{"formula": "β-Si3N4(0001) with 5.3 HF/nm² adsorbed on a surface initially bearing 6.0 F/nm² and 6.0 NH/nm²", "case": "removal of one surface atom as NH3(g), 1.50 nm^2 surface supercell", "xc": "rev-vdW-DF2//r2SCAN+rVV10", "remark": "not checked against measurements; a rebuilt layer, which a real surface needn't reach; an upper bound", "removal energy of the most easily removed site found, with surface species providing any ligands [eV]": 0.84}
{"formula": "slab model of the monoclinic HfO2 (100) surface (P21/c, free-standing, 6 cation layers)", "case": "1 × 3 O removed and 1 × 2 N added per 27 Å² of each surface", "xc": "r2SCAN+rVV10", "remark": "not checked against measurements", "ECN of cation layer 1 from the higher-vacuum-level face": 4.7, "ECN of cation layer 2 from the higher-vacuum-level face": 6.5, "ECN of cation layer 3 from the higher-vacuum-level face": 6.8, "ECN of cation layer 4 from the higher-vacuum-level face": 6.8, "ECN of cation layer 5 from the higher-vacuum-level face": 6.6, "ECN of cation layer 6 from the higher-vacuum-level face": 4.6}
{"formula": "gas-phase electron-impact dissociative ionization e + GeClBr → GeBr⁺ + Cl + 2e", "xc": "r2SCAN-D4//ωB97X-D3(BJ)", "remark": "not checked against measurements", "reaction threshold energy from thermochemistry at 0 K [eV]": 11.46}
{"formula": "amorphous BN with sp² bonding", "case": "reaction B-N + NH3 → B-NH2 + H-N of one molecule with one B-N bond, single site chosen for a low-energy TS and product: bond length 1.51 Å, B under attack bound to 3 N, departing N bound to 3 B with angles of 105° and 135° to that bond", "xc": "PBE0-D3(BJ) on r2SCAN+rVV10 geometries", "remark": "barely checked against measurements; the glass is a bond-switching model; probably about 0.2 eV too low, to judge by coupled cluster on molecules; the highest of 2 saddles; the molecule is no longer intact at the start", "Ea (from the molecule's lowest state next to the bond) [eV]": 0.63}
{"formula": "polar o-ZrO2 co-doped on the cation sublattice with Sc (12.5%) and Nb (12.5%)", "case": "σ = 0, single SQS configuration, Zr24Sc4Nb4O64", "xc": "DFT-LDA", "remark": "not checked against measurements", "a-axis length [Å]": 5.188, "b-axis length [Å]": 4.981, "c [Å]": 5.004}
{"formula": "wurtzite GaN with Li on 8.33% of the cation sites and Nb on 8.33% of the cation sites", "case": "stress-free, one quasi-random Ga40Li4Nb4N48 cell", "xc": "GGA-PBEsol", "remark": "not checked against measurements", "electromechanical coupling factor kt² [%]": 1.6}
{"formula": "otherwise bare Si(001)-2×1 surface with a full top layer of Ge atoms", "case": "reaction Si (adatom) + Ge (top layer) → Si (top layer) + Ge (adatom) (an adatom's exchange into the top layer), periodic surface cell, 2.36 nm²", "xc": "HSE06-D3(BJ)//r2SCAN+rVV10", "remark": "not checked against measurements", "activation energy barrier (Ea) [eV]": 0.81, "reverse activation energy [eV]": 0.84}
{"formula": "A15 Nb3Os", "sg": "Pm-3n", "case": "r²SCAN geometry", "xc": "r2SCAN + Boltzmann transport with a constant mean free path", "remark": "this method missed its lab check; the bands' parts of the mean Hall coefficient nearly cancel, so unequal scattering could change even its sign", "low-field ordinary Hall constant at 295 K (positive if hole-like) [×10⁻¹⁰ m³/C]": 0.479}
{"formula": "the gas-phase ion-pair formation e⁻ + GaCl2(NH3) → GaCl(NH3)⁺ + Cl⁻ + e⁻", "xc": "r2SCAN-D4//ωB97X-D3(BJ)", "remark": "not checked against measurements", "reaction threshold energy from thermochemistry at 0 K [eV]": 7.17}
{"formula": "aluminum nitride", "sg": "P63mc", "case": "ordered alloy formed by replacing 1 out of every 8 Al atoms with Sc, WZ structure, P3m1 Al7ScN8 cell, charge state q = 0, (10-10)[-12-10] shear loading, other σij = 0", "xc": "r2SCAN meta-GGA", "d(Al–N) of the most stretched bond at shear strain γ = 17.5% [Å]": 1.979, "d(Al–N) of the most stretched bond at shear strain γ = 21% [Å]": 1.999, "d(Al–N) of the most stretched bond at shear strain γ = 24.5% [Å]": 2.024}
{"formula": "elementary step CHNH* → CH* + NH* on the Ru/Si-terminated (110) surface of RuSi in the CsCl structure type", "xc": "harmonic transition-state theory on optB88-vdW//rev-vdW-DF2", "remark": "the same calculation in rev-vdW-DF2 missed its lab check on barriers", "200 °C forward rate constant, log10(k/s⁻¹)": 0.3, "300 °C forward rate constant, log10(k/s⁻¹)": 2.4, "400 °C forward rate constant, log10(k/s⁻¹)": 3.9, "lg(k_rev/s⁻¹) at 300 °C, site-normalised, unit coverages": 1.6}
{"formula": "gaseous SF3", "case": "name: sulfur trifluoride", "xc": "CCSD(T)//ωB97X-D3(BJ)", "AIE [eV]": 8.21, "adiabatic electron affinity EA_ad [eV]": 3.00}
{"formula": "(101)-oriented α-cristobalite SiO2 with a single-silanol surface concentration of 4.9 × 10¹⁴ cm⁻²", "case": "O atom (in C3H9O3Si; bonded to O and C; accepting an H bond from O) of the adsorbed product of the step O-SiMe3* + O3 → O-SiMe2(OOOMe)* (earlier: SiMe3(NMe2) binds at O-H and loses NMe2 as HNMe2), coverage 0.61 × 10¹⁴ cm⁻²", "xc": "r2SCAN ΔSCF on r2SCAN+rVV10 geometries", "remark": "not checked against measurements; the product may have lower forms; less sure, as electrons probably drifted into a level that the hole pulls down", "chemical shift ΔEb of the oxygen 1s binding energy relative to oxygen bonded to oxygen in O3 vapour [eV]": -1.58, "screening contribution to the O 1s binding energy shift vs. O bonded to O in gaseous O3 [eV]": -1.57}
{"formula": "diamond cubic silicon", "case": "defect pair of S at a substitutional site and Ni in an interstitial position (S_Si–Ni_i), total magnetization (μB): 0 for q = +2, 1 for q = +1", "xc": "HSE06 hybrid DFT", "remark": "such values missed their lab check", "full width at half maximum of the emission band at 0 K for electron capture at charge +2 [eV]": 0.06, "emission bandwidth at 0 K for hole capture by a center of charge +1 [eV]": 0.12}
{"formula": "iridium", "sg": "Fm-3m", "case": "isolated 0.67 nm thick (111) slab, 3-atomic-layer slab, ordered Cl adsorption on the top side at a coverage of 7.8 × 10¹⁴ atoms/cm², conduction along [1-21] at 300 K", "xc": "RPBE on rescaled r2SCAN geometries", "remark": "not checked against measurements; the adsorbed atoms are so close that they probably repel and overlap", "G_ball/W (ΔEF = -0.2 eV) [G₀/nm]": 14.2, "G_ball/W (ΔEF = -0.1 eV) [G₀/nm]": 14.4, "G_ball/W (ΔEF = +0.1 eV) [G₀/nm]": 14.5, "G_ball/W (ΔEF = +0.2 eV) [G₀/nm]": 14.8}
{"formula": "the gas-phase dissociative ionization e⁻ + WCl3(NH2) → WCl3 + NH2⁺ + 2 e⁻", "xc": "ωB97M-V//ωB97X-D3(BJ)", "remark": "not checked against measurements", "reaction threshold energy from thermochemistry at 0 K [eV]": 14.70}
{"formula": "YNiGa", "sg": "Pnma", "case": "crystal structure from r2SCAN, cell edges b, a, c in order of increasing length", "xc": "LAK", "⟨vF⟩ [×10⁵ m/s]": 4.06}
{"formula": "antipolar orthorhombic (Pbca) ZrO2 doped with 3.12 cat.% Mg, charge-compensated by oxygen vacancies on 1.56% of the O sites", "case": "εxx = εyy = +1% referred to the polar phase's (111) plane, this phase's own lowest-energy orientation, one SQS realization, Zr31MgO63", "xc": "r2SCAN+rVV10", "remark": "not checked against measurements", "pseudocubic short-axis length [Å]": 5.065, "bpc (apc ≤ bpc ≤ cpc) [Å]": 5.110, "largest of the three pseudocubic cell lengths [Å]": 5.286}
{"formula": "the gas-phase reaction NbCl4I → NbCl4 + I", "xc": "a collision-limit estimate on CCSD(T)//PBE0-D3(BJ)", "remark": "not checked against measurements", "maximum possible log10 k∞ at 200 °C, k∞ in s⁻¹": 1.0, "maximum possible log10 k∞ at 300 °C, k∞ in s⁻¹": 3.7, "maximum possible log10 k∞ at 400 °C, k∞ in s⁻¹": 5.6}
{"formula": "gaseous SiH2(NSi2H6)⁻", "case": "singlet, anion of: (disilylamido)dihydridosilicon", "xc": "ωB97X-D3(BJ)", "central atom–ligand distance d(Si–H) [Å]": 1.542, "central atom–ligand distance d(Si–N) [Å]": 1.875, "H-Si-H angle (at the central atom) [degrees]": 93, "H-Si-N angle (at the central atom) [degrees]": 97}
{"formula": "Ni(Me-amd) adsorbed on Al/Ni-terminated NiAl(110) precovered with 12.8 Al per nm²", "case": "0.94 nm² cell, Me-amd: N,N'-dimethylacetamidinate", "xc": "rev-vdW-DF2", "net atoms-in-molecules (AIM) charge of the adsorbate [e]": -1.67, "Δφ on adsorption [eV]": -1.06, "highest-frequency harmonic mode of the adsorbate [cm⁻¹]": 3068}
{"formula": "amorphous In-Ga-Zn oxide (In:Ga:Zn = 2:3:1)", "case": "Zn atom (bonded to 5 O at 1.97 to 2.31 Å), defect-free, quenched sample 1", "xc": "r2SCAN meta-GGA", "remark": "such values missed their lab check; a learned potential made the glass", "C_Q(⁶⁷Zn) [MHz]": -17.5, "EFG asymmetry parameter η": 0.15}
{"formula": "ZrO2 in the tetragonal P42/nmc structure with Bi replacing 12.5% of the cations, charge-balanced by vacancies on 3.12% of the O sites", "case": "σ = 0, single SQS configuration, Zr28Bi4O62", "xc": "GGA-PBEsol", "remark": "the same calculation in r2SCAN+rVV10 missed its lab check; the tetragonal cell is distorted, and is tetragonal only on average", "average low-frequency dielectric constant at constant strain": 44.6, "minimum principal value of the static relative permittivity tensor at fixed strain": 26.3, "intermediate principal clamped static permittivity ε^S": 44.2, "largest principal static dielectric constant at fixed strain": 63.4}
{"formula": "N on O's site in amorphous Ga-Zn oxide (Ga:Zn = 5:1)", "case": "charge +1, as N bonded to an O, with O bonded to Ga at 1.95 Å, Zn at 2.14 Å, and N bonded to Ga at 1.90 Å, Ga at 1.91 Å, Ga at 2.06 Å", "xc": "r2SCAN meta-GGA", "remark": "a learned potential made the glass", "interatomic distance of the O–N bond [Å]": 1.510, "maximum harmonic wavenumber ν̃_max of the defect atoms, host held fixed [cm⁻¹]": 787, "net Bader charge of that oxygen atom [e]": -0.85, "net Bader charge of that nitrogen atom [e]": -0.95}